Computed values

When Fe3Al (space group P63/mmc) is calculated with r2SCAN, the net magnetic moment is 1.83 μB per atom. Measurements on Fe3Al (Fm-3m) find a saturation moment per atom of 1.3 μB. We ran DD-r2SCANH with spin-orbit coupling on AuCsO$_{8}$Se$_{2}$ (space group C2/m) and found that its excess of the least direct gap over the band gap by DD-r2SCANH is 0.00 eV. When gadolinium molybdenum carbide (GdMoC$_{2}$) (space group Pnma) is calculated with r2SCAN, the largest atomic moment is 6.91 μB, the magnetisation is 0.00 T, the size of the spin polarisation at Fermi level is 0.0 % and the lead of parallel spins over the best other order is -4 meV per magnetic atom. We ran G0W0@r2SCAN on AsKO$_{3}$ (space group Pbcn) (gap: G0W0, wavelength: 589, thickness: 500) and found that its calculated band gap by G0W0 to which the spectrum is moved is 6.82 eV.